Au2Ga2SeS3 [C2] was studied in r2SCAN meta-GGA, where its refractive indices for light polarised (at θ = 85° from z and φ = 180° from x) equals 2.502, its refractive indices for light polarised (along b) equals 2.699 and its refractive indices for light polarised (at θ = 5° from z and φ = 0° from x) equals 3.026.

monoclinic InB5O8(OH)2 [C2, #5] was studied in r2SCAN meta-GGA, where its refractive indices for light polarised (at θ = 75° from z and φ = 0° from x) equals 1.703, its refractive indices for light polarised (at θ = 15° from z and φ = 180° from x) equals 1.713 and its refractive indices for light polarised (along b) equals 1.756.